Computed values

8-formula-unit anatase TiO$_{2}$ supercell with 1 Si substituted for Ti, (001)-oriented film under 0% biaxial strain, space group P-42m, axes of the ideal anatase cell with a ≤ b | PBEsol on r2SCAN+rVV10 geometries (remark: this method missed its lab check) | optical dielectric constant ε$_{opt}$ (E ∥ a): 6.41 | ε^∞_bb: 6.41 | high-frequency dielectric constant along c: 6.04
α-cristobalite SiO2(101) with 4.9 single silanols per nm², reaction O-SiH3* + H2O → O-SiH2(OH)* + H2 (co-reactant's ligand exchange; following O-H* + SiH3(NiPr2) → O-SiH3* + HNiPr2; the grafted Si is bonded to one O of the surface), 1.63 nm² cell | ωB97M-V//r2SCAN+rVV10 with a CCSD(T) cluster correction (remark: not checked against measurements) | reactant adsorption energy (negative if bound): -0.65 eV | energy of reaction between isolated reactants and isolated products: -1.29 eV | pre-desorption reaction energy, from separated reactants to adsorbed products: -1.38 eV | E$_{des}$ of the gaseous product: 0.09 eV
the reaction Ru(cymene)(chd)* + O* → Ru(chd)* + cyclo[C(CH(CH3)2)CHCHC(CH3)(O)CHCH]* on Ru(10-15), chd: 1,3-cyclohexadiene, cymene: p-cymene | harmonic transition-state theory on optB88-vdW//rev-vdW-DF2 (remark: the same calculation in rev-vdW-DF2 missed its lab check on barriers; the barrier may be far too high, as the path may not begin at the reactant's lowest pose) | log10(k$_{f}$/s⁻¹) at 200 °C, per site at unit coverages: -17.3 | log10(k$_{f}$/s⁻¹) at 300 °C, per site at unit coverages: -12.0 | log10(k$_{f}$/s⁻¹) at 400 °C, per site at unit coverages: -8.3 | log10 of the reverse rate constant in s⁻¹ at 300 °C, per site at unit coverages: -4.4
PtAl in P2$_{1}$3, $\mathrm{Pt_{Al}}$ | r2SCAN + dilute-defect thermodynamics (remark: not checked against measurements) | Arrhenius formation energy at 300 °C at exact stoichiometry: 1.55 eV | effective defect formation energy E$_{f}$,eff from the local Arrhenius slope of concentration at 300 °C, off-stoichiometric with 0.2 at.% excess Al: 3.98 eV | effective defect formation energy E$_{f}$,eff from the local Arrhenius slope of concentration at 300 °C, off-stoichiometric with 0.2 at.% excess Pt: 0.00 eV
O vacancy in amorphous In–Ga–Zn–O with a cation ratio In:Ga:Zn of 1:3:6, realization no. 7 of the 154-atom cell, electron chemical potential at the CBM, atomic reference ½O$_{2}$ | hybrid DFT (HSE06) (remark: a learned potential made the glass; not checked against measurements) | formation plus migration energy for long-range diffusion, from the lowest-energy site, charge state +2: 4.65 eV
aqueous cleavage of the Si-C bond of Si(OH)3-C≡CH (a cluster model of a low-k film, as made or after a plasma) by F⁻, 3 added explicit waters, c(etchant) = 1 mol/L, along the associative path | B3LYP-D4/C-PCM (remark: this method missed its lab check; B3LYP-D4 and ωB97M-V disagree, so the saddle may be misplaced) | G(top) − G(bottom) at 25 °C for the two points that set the ωB97M-V barrier: 86.5 kJ/mol
amorphous In-Ga-Zn-O (In:Ga:Zn = 4:1:1), O atom (bonded to 2 In and 2 Zn; 2.59 Å from the defect) at interstitial H (charge -1; as H on metal; nearest metals In at 1.8 Å, Zn at 2.1 Å, In at 2.6 Å, Zn at 2.8 Å and In at 3.0 Å) | LAK on r2SCAN geometries (remark: such values missed their lab check; a learned potential made the glass; usually not the lowest form at this charge) | C_Q (e²qQ/h) of ¹⁷O: -1.57 MHz
oxygen vacancy with incorporated nitrogen near the interface between amorphous Al$_{2}$O$_{3}$ and the amorphous InGaZnO$_{4}$ beneath it, 2.4 Å into the a-InGaZnO$_{4}$ from interface 1 | HISS (remark: one site in one model; a nearby site is lower; a lower state of another sort isn't counted; includes a wider rearrangement of the stack; its depth differs with its charge; the same calculation in HSE06 missed its lab check) | trap energy E$_{T}$ − E$_{V}$ for the +3/+2 transition, with respect to the a-InGaZnO$_{4}$ valence band: 2.13 eV
Cu2O(100) with 5.6 bridging OH per nm² (a model of copper's native oxide), reaction Ru(acac)2(CO)2 → Ru(acac)(CO)2* + acac* (Ru(acac)2(CO)2 = bis(acetylacetonato)dicarbonylruthenium), 1.43 nm² cell | r2SCAN+rVV10 | Ru–O bond length of the newly formed bond in the product: 2.11 angstrom | O–Cu bond length of the newly formed bond in the product: 2.17 angstrom
gas-phase dissociation WPhCl5⁺ → WPhCl4⁺ + Cl | ωB97M-V//ωB97X-D3(BJ) (remark: not checked against measurements) | ΔE$_{diss}$(0 K): 1.04 eV
elementary step NH$_{2}$N* + * → NH$_{2}$* + N* on Ni(111) | harmonic transition-state theory on rev-vdW-DF2 (remark: this method missed its lab check on barriers) | 200 °C forward rate constant, log10(k/s⁻¹): 3.7 | 300 °C forward rate constant, log10(k/s⁻¹): 5.2 | 400 °C forward rate constant, log10(k/s⁻¹): 6.3 | log10 of the reverse rate constant in s⁻¹ at 300 °C, per site at unit coverages: -1.4
the reaction Rh(cod)(Cp)* → Rh(Cp)* + cod* on Rh(211), cod: 1,5-cyclooctadiene | harmonic transition-state theory on r2SCAN+rVV10//rev-vdW-DF2 (remark: the same calculation in rev-vdW-DF2 missed its lab check on barriers; DFT didn't follow the whole path; the slab's lower magnetic state isn't used) | 200 °C forward rate constant, log10(k/s⁻¹): 8.5 | 300 °C forward rate constant, log10(k/s⁻¹): 9.3 | 400 °C forward rate constant, log10(k/s⁻¹): 9.9 | log10 of the reverse rate constant in s⁻¹ at 300 °C, per site at unit coverages: -5.0 | log10 of the reaction probability per gas-surface collision at 300 °C: 0.0